DFT results

| compound | symmetry | system | functional | remark | lowest of the three principal elastic dipole components, charge +1, Fermi level pinned to the VBM (positive = lattice dilation) [eV] | middle principal elastic dipole moment at charge +1, Fermi level at VBM (sign convention: positive expands the crystal) [eV] | largest elastic dipole eigenvalue at charge +1, Fermi energy at the valence-band maximum (positive if the lattice expands) [eV] |
|---|---|---|---|---|---|---|---|
| 4H-SiC | P63mc | Nb on Si's site, in its lowest form at each charge | DD-r²SCAN | not checked against measurements | 3.8 | 13.8 | 13.8 |